DFT results

At the HSE06 level, P-site Cl (Cl_{P}) in ordered InAs0.25P0.75 [No. 215] (an ordered alloy, with the pure elements as reservoirs) (remark: not checked against measurements) shows a defect formation enthalpy with the Fermi energy at midgap of -0.33 eV, a most stable charge state with the Fermi level at midgap of 2 e, a formation energy in the +2 charge state with the Fermi level at the valence band maximum of -1.48 eV and a formation energy in the 0 charge state with the Fermi level at the valence band maximum of 0.66 eV.
At the scalar-relativistic ωB97M-V level, an isolated neutral Be–Sr atom pair (lowest electronic state found, spin-unrestricted) (remark: unlike r2SCAN's) shows a difference between the numbers of majority- and minority-spin electrons at 0.25 Å of 0.00, a difference between the numbers of majority- and minority-spin electrons at 0.3 Å of 2 and a difference between the numbers of majority- and minority-spin electrons at 2.6 Å of 0.00.
According to r²SCAN on HSE06 geometries, Ti-site Al (Al_{Ti}) in anatase titanium dioxide (charge 0, spin 1/2, about Cs symmetry, nucleus: Al with 6 O at 1.85 to 1.94 Å, part of the defect, 1.94 Å from the atom with the most spin) (remark: a lower, rearranged state exists; the isotropic part lacks core polarization) has a ²⁷Al isotropic hyperfine coupling constant of -17.3 MHz and a ²⁷Al anisotropic hyperfine constant b (A∥ = a + 2b) of 0.93 MHz.
At the ωB97M-V//r²SCAN+rVV10 level, BF3 adsorbed on bare monoclinic HfO2(-111) (coverage 0.76 per nm², intact) (remark: not checked against measurements) shows an adsorbate binding energy Eb (more negative = stronger binding) of -2.62 eV.